[HSE06] Ni4 Sn1 Zr1 (space group F-43m): formation enthalpy = -0.33 eV/atom
[LDA] As1 Ga3 Sb2 (space group P63mc) (remark: doubtful: it includes the strain energy of another functional's geometry): formation enthalpy = -0.14 eV/atom
[SCAN] Hg2 Mg3 Se5 (space group I-4m2): formation enthalpy = -0.93 eV/atom
[PBEsol] Sr2TiNbO6 (space group I4/m): formation enthalpy = -3.12 eV/atom
[r2SCAN] Cs1 In1 O2 (space group R-3m): formation enthalpy = -1.66 eV/atom
[MACE-MPA-0 (machine-learned potential)] In1 Nd1 O1 Se2 (space group P4/nmm): formation enthalpy = -1.80 eV/atom
[r2SCAN] CuRhPt4Al6 (space group I4/mmm): formation enthalpy = -0.88 eV/atom
[HSE06] Pt4AuCuSn2 (space group Amm2): formation enthalpy = -0.38 eV/atom